r²SCAN gives SnGa5 (Immm) a mean Bader atomic volume of gallium of 19.1 Å^3 and a mean Bader atomic volume of tin of 24.8 Å^3.